DFT results

With DFT-HSE06, we obtain for N replacing O near the amorphous SiO2/amorphous InGaZnO4 interface (structural model 2) (3.5 Å from interface 1 on the amorphous InGaZnO4 side) (remark: one site in one model; the glass itself may hold the carrier; includes a wider rearrangement of the stack; an unsure charge correction; this method missed its lab check) a +5/-1 CTL referenced to the VBM of amorphous InGaZnO4 of 2.21 eV.
With TASK, we obtain for N on O's site with added H near the interface of amorphous Al2O3 on amorphous InGaZnO4 (6.5 Å into the amorphous InGaZnO4 from interface 1) (remark: one site in one model; a metastable level in HSE06; the passivant doesn't stay bonded at the defect; includes a wider rearrangement of the stack; an unsure charge correction; the same calculation in HSE06 missed its lab check) a +4/+3 CTL referenced to the VBM of amorphous InGaZnO4 of 1.45 eV.
Calculations on substitutional aluminum (Al_Ga) with additional fluorine near the a-HfO2/a-InGaZnO4 heterointerface (2.9 Å from interface 1 on the amorphous InGaZnO4 side) with DFT-HSE06 (remark: one site in one model; a metastable level; its depth differs with its charge; this method missed its lab check) yield a 0/-1 CTL referenced to the VBM of amorphous InGaZnO4 of 0.98 eV.